Cd2SSe (space group P3m1)
functional: revTPSS
remark: doubtful: it includes the strain energy of another functional's geometry
formation enthalpy: -0.6 eV per atom